Calculated properties

formula, symmetry, case, method, volume per atom [A^3/atom]
CH3GeNO, Pnma, under 6 GPa, PET-OMat-S+D3(BJ) (machine-learned potential), 10